Computed values

PET-OMat-S (machine-learned potential) gives Sc3IrRhPb (I4/mmm, no. 139) (I4/mmm order with 80% unlike pairs) an energy relative to the I4/mmm ordering with 100% unlike pairs of 0.705 meV atom⁻¹.
DFT-r2SCAN gives AuCu3 (Pmm2, no. 25) a Debye temperature from elastic constants of 263.9 K. Experimentally, AuCu3 (phase not stated) has a Debye temperature of 285 K (calorimetric, limit T to 0 K).
MACE-MPA-0 (machine-learned potential) predicts that VAl4 (Im-3m, no. 229) has a bulk modulus K of 68 GPa.
DFT-HSE06 predicts that Rb2PbCd2Se4 (C2/m, no. 12) (at 6 GPa) has a calculated bandgap energy of 1.91 eV.
SevenNet-0 (machine-learned potential) predicts that Pb3Cd2Se5 (R-3m, no. 166) has a formation enthalpy of -0.53 eV/atom.
DFT-r2SCAN predicts that AgSeO2F (P21/m, no. 11) has a volume of 15.4 Å³ per atom.
v2-sregTM gives La6UO12 (R-3, no. 148) (+1.5% biaxial strain in the (0001) plane) an orientationally averaged effective hole mass (harmonic average) of 3.379 m0.
PET-OMat-S+D3(BJ) (machine-learned potential) predicts that MgIn2Se4 (I-4) has a volume of 27.8 Å³ per atom.
SCAN+rVV10 gives AgAlHBr3 (P1, no. 1) an effective mass of electrons of 1.20 m0.
DFT (LDA) gives In9SnBi2 (P4/mmm, no. 123) (+1% biaxial strain in the (001) plane) a DOS near EF (about ±0.4 eV) of 0.506 states/eV per atom.
DFT-HSE06 gives ordered MgS0.25Se0.75 (Amm2, no. 38) (+2.4% biaxial strain in the (001) plane) a volume of 25.6 Å³ per atom.
DFT-r2SCAN predicts that BaPt2Si (P63/mmc, no. 194) has a DOS near EF (about ±0.2 eV) of 0.472 states/eV per atom, a Voigt–Reuss–Hill shear modulus of 25.70 GPa, a polycrystalline Young's modulus (Hill) of 70.26 GPa, a second-order elastic constant C11 of 142.7 GPa, a second-order elastic constant C12 of 86.55 GPa and a second-order elastic constant C13 of 57.84 GPa.
DFT-HSE06 gives BeAsP (Pna21, no. 33) a calculated smallest valence-to-conduction band gap at the same k-point of 2.365 eV and an orientationally averaged effective hole mass (harmonic average) of 0.545 m0.
DFT-HSE06 predicts that ordered Cd0.8Zn0.2Se (I-4, no. 82) (-2.4% biaxial strain in the (001) plane) has an effective mass of electrons of 0.11 m0.
DFT-PBEsol predicts that LaGaTeSe (Pm, no. 6) has an orientationally averaged effective hole mass (harmonic average) of 0.394 m0.
PET-MAD-S 1.6 (machine-learned potential) predicts that Ag2MgSiS2Se2 (C2, no. 5) has a frequency of the lowest Γ-point optical mode (negative values denote imaginary frequencies) of 41.27 cm-1.